First-principles data

At the r²SCAN level, Zr2ZnN (space group R-3m) shows a phonon-limited in-plane resistivity ρ_ab at room temperature of 34.17 μΩ-cm, a phonon-limited electrical resistivity ρ_c at room temperature of 51.68 μΩ-cm, an EPC constant λ of 0.531 and an electron mean free path at room temperature of 4.460 nm. According to r²SCAN, tetragonal PtRu2 (space group No. 139) has a phonon-limited in-plane resistivity ρ_ab at room temperature of 6.778 μΩ-cm, a phonon-limited electrical resistivity ρ_c at room temperature of 13.36 μΩ-cm, an EPC constant λ of 0.410 and an electron mean free path at room temperature of 7.630 nm. At the r²SCAN level, Sc3NiCu2 (space group P4/mmm) (on the lattice of Sc3NiZn2) shows a phonon-limited in-plane resistivity ρ_ab at room temperature of 21.98 μΩ-cm, a phonon-limited electrical resistivity ρ_c at room temperature of 34.15 μΩ-cm, an EPC constant λ of 0.486 and an electron mean free path at room temperature of 3.965 nm. At the r²SCAN level, ZrTiSb (space group P4/nmm) shows a phonon-limited in-plane resistivity ρ_ab at room temperature of 21.19 μΩ-cm, a phonon-limited electrical resistivity ρ_c at room temperature of 57.35 μΩ-cm, an EPC constant λ of 0.293 and an electron mean free path at room temperature of 6.695 nm. According to GGA-PBEsol, tetragonal Zn4Ca (space group No. 139) (keeping the CaAl4 lattice) has a phonon-limited in-plane resistivity ρ_ab at room temperature of 17.16 μΩ-cm, a phonon-limited electrical resistivity ρ_c at room temperature of 21.86 μΩ-cm, an EPC constant λ of 0.759 and an electron mean free path at room temperature of 5.288 nm. According to r²SCAN, Ti2Ge (space group P-62m) has a phonon-limited in-plane resistivity ρ_ab at room temperature of 93.12 μΩ-cm, a phonon-limited electrical resistivity ρ_c at room temperature of 16.34 μΩ-cm, an EPC constant λ of 0.228 and an electron mean free path at room temperature of 6.756 nm. According to r²SCAN, hexagonal Mo3Zr2N5 (space group No. 187) has a phonon-limited in-plane resistivity ρ_ab at room temperature of 37.34 μΩ-cm, a phonon-limited electrical resistivity ρ_c at room temperature of 119.1 μΩ-cm, an EPC constant λ of 0.496 and an electron mean free path at room temperature of 3.882 nm. At the r²SCAN level, PtAg2In (space group I-4m2) shows a phonon-limited in-plane resistivity ρ_ab at room temperature of 6.428 μΩ-cm, a phonon-limited electrical resistivity ρ_c at room temperature of 5.095 μΩ-cm, an EPC constant λ of 0.307 and an electron mean free path at room temperature of 16.26 nm. According to GGA-PBEsol, BaAu (space group P63/mmc) (remark: doubtful) has a phonon-limited in-plane resistivity ρ_ab at room temperature of 39.32 μΩ-cm, an EPC constant λ of 0.324 and an electron mean free path at room temperature of 8.430 nm. According to r²SCAN, tetragonal AuRhCa2N (space group No. 123) has a phonon-limited in-plane resistivity ρ_ab at room temperature of 26.12 μΩ-cm, a phonon-limited electrical resistivity ρ_c at room temperature of 3.015 μΩ-cm, an EPC constant λ of 0.178 and an electron mean free path at room temperature of 19.16 nm. According to GGA-PBEsol, hexagonal WMoC2 (space group No. 194) has a phonon-limited in-plane resistivity ρ_ab at room temperature of 33.32 μΩ-cm, a phonon-limited electrical resistivity ρ_c at room temperature of 28.09 μΩ-cm, an EPC constant λ of 0.374 and an electron mean free path at room temperature of 6.846 nm. According to r²SCAN, rhombohedral NbTiP2 (space group No. 160) (keeping the ScNbP2 lattice) has a phonon-limited in-plane resistivity ρ_ab at room temperature of 60.88 μΩ-cm, a phonon-limited electrical resistivity ρ_c at room temperature of 51.28 μΩ-cm, an EPC constant λ of 0.655 and an electron mean free path at room temperature of 2.624 nm. According to r²SCAN, HfScB4 (space group P6/mmm) has a phonon-limited in-plane resistivity ρ_ab at room temperature of 7.188 μΩ-cm, an EPC constant λ of 0.270 and an electron mean free path at room temperature of 17.72 nm. At the r²SCAN level, tetragonal Ru2Sc3Si (space group No. 123) shows a phonon-limited in-plane resistivity ρ_ab at room temperature of 6.649 μΩ-cm, a phonon-limited electrical resistivity ρ_c at room temperature of 23.75 μΩ-cm, an EPC constant λ of 0.233 and an electron mean free path at room temperature of 18.39 nm. According to r²SCAN, hexagonal Zn3AgY3Si2 (space group No. 189) has a phonon-limited in-plane resistivity ρ_ab at room temperature of 56.94 μΩ-cm, a phonon-limited electrical resistivity ρ_c at room temperature of 21.44 μΩ-cm, an EPC constant λ of 0.182 and an electron mean free path at room temperature of 10.47 nm. At the GGA-PBEsol level, rhombohedral PtIr (space group No. 166) (keeping the IrRh lattice) shows a phonon-limited in-plane resistivity ρ_ab at room temperature of 6.633 μΩ-cm, a phonon-limited electrical resistivity ρ_c at room temperature of 5.645 μΩ-cm, an EPC constant λ of 0.398 and an electron mean free path at room temperature of 7.097 nm. According to GGA-PBEsol, tetragonal TiCo2Si2 (space group No. 139) (keeping the Co2HfSi2 lattice) has a phonon-limited in-plane resistivity ρ_ab at room temperature of 30.18 μΩ-cm, a phonon-limited electrical resistivity ρ_c at room temperature of 12.79 μΩ-cm, an EPC constant λ of 0.284 and an electron mean free path at room temperature of 5.903 nm. At the GGA-PBEsol level, tetragonal Ga4Ti2Y (space group No. 139) shows a phonon-limited in-plane resistivity ρ_ab at room temperature of 59.34 μΩ-cm, a phonon-limited electrical resistivity ρ_c at room temperature of 25.37 μΩ-cm, an EPC constant λ of 0.409 and an electron mean free path at room temperature of 4.400 nm. According to r²SCAN, SrCuSn3 (space group I4mm) (on the lattice of SrCuGe3) has a phonon-limited in-plane resistivity ρ_ab at room temperature of 9.169 μΩ-cm, a phonon-limited electrical resistivity ρ_c at room temperature of 42.80 μΩ-cm, an EPC constant λ of 0.272 and an electron mean free path at room temperature of 18.69 nm. At the r²SCAN level, rhombohedral PtCoSi4 (space group No. 166) shows a phonon-limited in-plane resistivity ρ_ab at room temperature of 10.28 μΩ-cm, a phonon-limited electrical resistivity ρ_c at room temperature of 16.60 μΩ-cm, an EPC constant λ of 0.275 and an electron mean free path at room temperature of 15.89 nm. According to r²SCAN, hexagonal Sc2AsS (space group No. 194) has a phonon-limited in-plane resistivity ρ_ab at room temperature of 20.01 μΩ-cm, a phonon-limited electrical resistivity ρ_c at room temperature of 43.63 μΩ-cm, an EPC constant λ of 0.275 and an electron mean free path at room temperature of 7.213 nm. According to GGA-PBEsol, tetragonal discandium carbide (space group No. 141) (keeping the Sc2O lattice) has a phonon-limited in-plane resistivity ρ_ab at room temperature of 38.70 μΩ-cm, a phonon-limited electrical resistivity ρ_c at room temperature of 62.14 μΩ-cm, an EPC constant λ of 0.330 and an electron mean free path at room temperature of 4.282 nm. According to r²SCAN, tetragonal Mo5Ta3 (space group No. 123) has a phonon-limited in-plane resistivity ρ_ab at room temperature of 4.803 μΩ-cm, a phonon-limited electrical resistivity ρ_c at room temperature of 6.633 μΩ-cm, an EPC constant λ of 0.225 and an electron mean free path at room temperature of 18.81 nm. According to r²SCAN, trigonal MoZrTa2P4 (space group No. 156) (remark: doubtful) has a phonon-limited in-plane resistivity ρ_ab at room temperature of 42.51 μΩ-cm, a phonon-limited electrical resistivity ρ_c at room temperature of 136.3 μΩ-cm, an EPC constant λ of 0.203 and an electron mean free path at room temperature of 8.073 nm.